DFT results

compound  space group  system  theory  remark  G0W0 quasiparticle lifetime of holes 2 eV below the Fermi level [fs]  inelastic scattering length of holes at 2 eV in the G0W0 approximation [nm]
Lu₃HfN₄  Cmmm  start: r²SCAN  G0W0@r2SCAN  a lower bound  32.9  15.1